At the r2SCAN+rVV10 level, a Zr atom (bonded to 4 Cl, and to 2 O of the surface) of intact adsorbed ZrCl4 on OH-terminated amorphous HfO2 (6.7 OH nm⁻²) (surface concentration Γ = 0.84 nm⁻²) (remark: one small patch, and a learned potential made the glass; a bond of the surface opens) shows a shortest Zr–Cl bond length of 2.37 Å, a longest Zr–Cl bond length of 2.66 Å, a shortest Zr–O bond length to the surface of 1.94 Å, a maximum Zr–O bond distance to the substrate of 2.24 Å and a vertical distance above the highest heavy atom of the adsorbate-free surface of -0.3 Å.

At the r2SCAN+rVV10 level, ZnO (wurtzite), Mg content 33.3% of cation sites ((0001) epitaxial film, biaxial strain of +3%, alloy modelled by one Zn32Mg16O48 SQS, spatially uniform P reversal passing through hexagonal BN-like layers) shows a V‡ per cation site of 21.64 Å3, a c/a ratio at the transition state of 1.346 and a computed E_gap (at the transition state) of 2.22 eV.

At the HSE06 on r2SCAN+rVV10 geometries level, La-for-Hf substitution at the (010)-plane 180° ferroelectric domain wall in o-phase (Pca2_1) Hf0.5Zr0.5O2 (with the tetragonal pattern reversed and the polar layers in register, which is locally Pbca, cations ordered in planes that alternate along c, at +1% biaxial strain across the polar axis, charge -1, defect at (0, 0, 0) of the non-polar parent's cell, one defect per 53 Å² of wall, wall moving with oxygen crossing the cation plane) (remark: not checked against measurements; uncorrected for its images' field, which can attract the wall) shows a domain-wall step barrier through the defect, easier direction of 0.927 eV, a ΔE‡ of the domain-wall step through the defect, harder direction of 0.981 eV, a ΔE_barrier for the DW to pass the defect, overall, easier direction of 0.992 eV and an overall energy barrier for the domain wall to pass the defect, harder direction of 1.060 eV.

At the transition-state theory on optB88-vdW//r2SCAN+rVV10 level, the reaction O-H* + Hf(MeCp)2Me(OMe) → O-Hf(MeCp)2Me* + MeOH (Hf(MeCp)2Me(OMe) = methoxo(methyl)bis(methylcyclopentadienyl)hafnium) on amorphous SiO2 surface with an OH density of 4.1 nm⁻² (10 Pa gas pressure, 1.45 nm² cell) (remark: r2SCAN+rVV10 missed its lab check on sticking probabilities; one patch of a glass that a learned potential made; the reference surface relaxed to a lower form; the slab has a lower form) shows a log10 of the rate constant from the adsorbed state in s⁻¹ at 250 °C of 4.4.

At the DD-r2SCAN + one-dimensional multiphonon theory with HSE06 coupling level, an oxygen divacancy in InGaZnO4 (IGZO) (P2/m) (ordered cations, at the O sites with nearest neighbours 2 Ga + 2 Zn (d_avg = 1.99 Å) and 2 Ga + 2 Zn (d_avg = 1.99 Å), spin moment 1 μB in the +1 charge state and 0 μB in the 0 charge state, with the +1 state in a metastable geometry) (remark: one charge is never the lowest (negative U); other routes probably dominate; such values missed their lab check badly, and real capture can be far faster) shows an electron capture cross-section σ_n at room temperature via direct multiphonon emission, defect charge q = +1 before capture of 1.6e-16 cm².

According to r2SCAN+rVV10, a C atom (bonded to 2 H, N and C; C-N 1.43 Å, C-C 1.51 Å) of intact adsorbed SiH3(NEt2) on pristine RuAl(110) (surface concentration Γ = 1.00 nm⁻²) (remark: at best metastable, as a reacted form is lower) has a shortest C–H bond length of 1.09 Å, a longest C–H bond length of 1.17 Å and a vertical distance above the highest heavy atom of the adsorbate-free surface of 3.1 Å.

According to ωB97M-V/SMD//B3LYP-D4 with 12 explicit outer waters, the neutral complex [WOF(OH)2(H2O)2] in water (octahedral, one unpaired electron) has a net IAO charge on the outer-sphere waters of 0.20 e.

According to HSE06+rVV10 on r2SCAN+rVV10 geometries, single Co atom on unsupported 1H-phase MoSe2 monolayer with one Mo atom removed (initial adsorption site, periodic layer of 80 atoms per supercell) has a HOMO energy referenced to vacuum at the atom-bearing face of -5.46 eV and a LUMO energy relative to the vacuum level on the atom's side of -4.59 eV.

According to HSE06, a Si atom (bonded to 4 O at 1.57 to 1.74 Å; 2.2 Å from the defect's centre; 1.6 Å into the amorphous SiO2 from the interface) at an O vacancy (charge +2; 3.1 Å into the amorphous SiO2 from the interface) in a stack of a-HfO2/a-SiO2 stack (remark: one small model of the interface; includes a wider rearrangement of the stack) has a Si IAO charge (ground state) of 1.79 e.

At the rev-vdW-DF2//r2SCAN+rVV10 level, the reaction HF(g) → HF(surface, split or whole) on 4H-SiC(0001), with one H on each top Si atom, after adsorbing 6.1 HF per nm² (lateral cell area of 0.98 nm²) (remark: r2SCAN+rVV10 missed its lab check on metals; a rebuilt layer, which a real surface needn't reach; on the hexagonally stacked one of this polytype's two terraces) shows a cumulative average reaction energy up to this coverage, starting from zero of -0.84 eV and a mean energy change of the reaction on going from 4.1 nm⁻² to this coverage of -0.69 eV.

According to B2GP-PLYP-D3(BJ)//ωB97X-D3(BJ), the gas-phase dissociative electron attachment e⁻ + AsHMe → AsH + CH3⁻ (remark: not checked against measurements) has a minimum energy thermochemically required for the reaction at 0 K of 2.48 eV.

At the ωB97M-V/SMD//B3LYP-D4 level, the wet-etch step in which aqueous F⁻ breaks the Ge-Si bond of the SiGe cluster model GeH3-SiH3 (3 more waters included explicitly, 1 mol dm⁻³ etchant, proceeds directly with no adduct) (remark: this method missed its lab check) shows a complexation free energy at 25 °C (reactant complex minus separated reactants) of 33.6 kJ/mol, a Gibbs energy of the first intermediate relative to the separated reactants (with the bond broken and a new group on the center, 25 °C) of 159.3 kJ/mol, a ΔG(IM2) relative to isolated reactants (bond cleaved, new group on central atom, T = 25 °C) of 154.3 kJ/mol, a free energy of the third activated complex (H transfer) relative to the sum of the individual reactant free energies at 25 °C of 162.4 kJ/mol and a Gibbs free energy of the product complex relative to the separated reactants at 25 °C of 39.2 kJ/mol.

According to CCSD(T) with measured sublimation enthalpies, the reaction Mo(CH2CHCH2)4(g) + (CH3)3CNH2(g) → Mo(s) + 14/3 CH3CHCH2(g) + CH3CN(g) has a reaction enthalpy at 298 K of -0.33 eV.

At the ωB97M-V without VV10//ωB97X-D3(BJ) level, gaseous IrCp(CNMe) (name: (cyclopentadienyl)(methyl isocyanide)iridium) (remark: not checked against measurements; a ground state's spin is unsure) shows a static isotropic electronic polarizability α_iso of 20.2 Å3.

According to scalar-relativistic Hartree-Fock, the O–Pd pair (neutral atoms, isolated) (state: lowest found, energy reference: free atoms) (remark: not checked against measurements) has an interatomic potential at 0.2 Å of 7003.3 eV, an interatomic potential at 0.25 Å of 4354.2 eV, an interatomic potential at 0.3 Å of 2836.1 eV, an interatomic potential at 0.35 Å of 1934.6 eV, an interatomic potential at 0.4 Å of 1375.4 eV and an interatomic potential at 0.45 Å of 1006.5 eV.

At the DD-r2SCAN level, Zr replacing Si in β-silicon nitride (P63/m) (net spin moment: 1 μB for charge -1, 0 μB for charge -2) shows a mass-weighted lattice relaxation ΔQ between the -1 and -2 charge states of 2.29 amu^½ Å and a maximum ionic displacement between the -1 and -2 charge states of 0.23 Å.

At the ωB97M-V/SMD//B3LYP-D4 level, the breaking of the Ge-O bond in a cluster model of GeO2, Ge(OH)F2-OGe(OH)3, on reaction with H3PO4 in the aqueous phase (3 additional explicit H₂O, etchant at 1 mol L⁻¹, associative reaction path) (remark: this method missed its lab check) shows a Gibbs free energy barrier at 25 °C (largest rise from the reactants or any preceding minimum, including off-path minima) of 37.4 kJ/mol and a base-10 logarithm of the per-bond Eyring rate in s⁻¹ at 25 °C and an etchant concentration of 1 mol L⁻¹ of 6.2.

According to ωB97M-V//r2SCAN+rVV10, the etch reaction HfF4(s) + 3 CH4(g) → HfF(CH3)3(g) + 3 HF(g) of bulk HfF4 (C2/c) (remark: only r2SCAN+rVV10 has a lab check's verdict) has a total reaction energy per atom removed of 9.80 eV.

At the r2SCAN+rVV10 level, the reaction Si-N + HF → Si-F + H-N of one molecule with one Si-N bond in amorphous Si2N2O network (after reaction at a single typical 1.75 Å bond, target Si originally 4-fold coordinated by N, leaving N 3-fold by Si at 109° and 121° to the bond) (remark: a learned potential made the glass; the attacked bond doesn't fully break) shows a distance between the attacked Si and the leaving N of 1.95 Å, a Si(attacked)–F(molecule) distance of 1.63 Å, a distance between the F of the molecule and the transferred H of 3.25 Å and a d(N_leaving–H_transferred) of 1.03 Å.

At the RPBE//r2SCAN+rVV10 level, the removal of one surface atom as CuI(g) on initially clean Cu(110) after adsorption of 8.4 I atoms per nm² (lateral cell area of 0.72 nm²) (remark: not checked against measurements; a rebuilt layer, which a real surface needn't reach; an upper bound) shows a minimum removal energy over the sites sampled, any ligands coming from the surface of 1.02 eV.

According to RPBE//r2SCAN+rVV10, the reaction O(surface) + H2S(g) → S(surface) + H2O(g) on initially bare bixbyite In2O3(111), after replacing 5.1 O per nm² by S (1.78 nm² cell) (remark: not checked against measurements) has a cumulative average reaction energy up to this coverage, starting from zero of -0.85 eV and a mean energy change of the reaction on going from 3.4 nm⁻² to this coverage of -0.54 eV.

According to transition-state theory on optB88-vdW//r2SCAN+rVV10, the reaction Ru(EtCp)2 → C14H17Ru* + H* (by C-H scission; Ru(EtCp)2 = bis(ethylcyclopentadienyl)ruthenium) at a full inhibitor layer of acetic acid (bound by AcOH + OH* → C2H3O2* + H2O; 5.7 per nm²) on wurtzite CoO(0001) with 5.7 bridging OH per nm² (a model of cobalt's native oxide) (1.40 nm² cell, gas at 10 Pa) (remark: not checked against measurements; a higher saddle may lie on the way; the product can fall back, so it assumes a further step that takes 1 s; this method nearly closes the oxide's gap; with estimated vibrations) has a log10(net TOF / s⁻¹) at 150 °C, without competing reactions of -33.6, a log10(net TOF / s⁻¹) at 250 °C, without competing reactions of -29.9 and a log10(net TOF / s⁻¹) at 350 °C, without competing reactions of -27.4.

At the r2SCAN+SOC level, Ni2LuSi2 (I4/mmm) (after r2SCAN structural relaxation) shows a mean Fermi velocity v_F of 5.35 ×10⁵ m/s.

According to binary-encounter-Bethe (BEB) theory on Hartree-Fock orbitals with an ωB97M-V threshold, gaseous 1,3,5-C6H3F3 (name: 1,3,5-trifluorobenzene) (remark: not checked against measurements) has an electron-impact TICS at 70 eV of 12.4 Å², an electron-impact TICS at 100 eV of 12.8 Å², an electron-impact TICS at 200 eV of 11.0 Å², an electron-impact TICS at 500 eV of 6.93 Å² and an electron-impact TICS at 1000 eV of 4.33 Å².